RbLiTeBr4Cl2 (C2), on the lattice of CsLiTeBr4Cl2 by vdW-DF-cx -> calculated E_gap 2.72 eV